Simulation summary

With SCAN, we obtain for SnGeSi6 in P-42m, #111 a formation enthalpy of 0.10 eV atom⁻¹.
Calculations on Ag substituting for Cd (site 2 of 2) in MgCd2Te3 in Cc (1 in 12) with hybrid DFT (HSE06) yield an energy of substitution of 1.90 eV.
With hybrid DFT (HSE06), we obtain for Sn substituting for C (site 6 of 6) in GeSiC3 in Cm (1 in 18) a D(E) averaged from about 0.4 eV below to about 0.4 eV above E_F of 0.074 states/eV per atom.
With PET-OMat-S (machine-learned potential), we obtain for Co_Gd^× in GdCo2Si2 in I4/mmm, #139 (40-atom cell, from the pure elements) an E_f of 3.61 eV.
With DFT (PBEsol), we obtain for the AgCl(110) surface in P4_2/mnm, #136 (22.5 Å film) (remark: doubtful: the cells may differ in a second way, such as a distortion that only some of them made, so their differences needn't come from the stated change) an ionization energy of 5.98 eV. In experiments on AgCl (Fm-3m), the ionisation energy is 7.55 eV (UPS).
Calculations on Pb_Si in Hf3Si2 in P4/mbm, #127 (1 in 12) with DFT (PBEsol) yield an energy of substitution of 2.73 eV.
Calculations on Ta2VW3 in P4/mmm, #123 with DFT (PBEsol) yield a volume of 15.8 A^3/atom.
Calculations on the (11-20) surface of CaCu2S2 in P-3m1 (3.8 Å film) with hybrid DFT (HSE06) yield a computed direct gap E_g,dir of 2.382 eV.
Calculations on a neutral C vacancy (next to 6 Hf) in Hf3Zr2C4N in R-3m (30-atom cell) with DFT (PBEsol) (remark: doubtful: it relaxed to a cell whose proportions differ from the given one's by over 8%) yield a D(E) averaged from about 0.4 eV below to about 0.4 eV above E_F of 0.212 states/eV per atom.
Calculations on Ca2Pd6Ga in C2/m, #12 with BEEF-vdW yield a volume of 19.1 A^3/atom.
Calculations on a neutral Mg vacancy in Mg2Y3CrS8 in R-3m (28-atom cell, from the pure elements) with r2SCAN+rVV10 yield an E_f of 5.78 eV.
With BLYP, we obtain for Sn_Si in a sheet of SiTe2 (1 in 8) (remark: doubtful) a CBM depth below vacuum of 3.66 eV.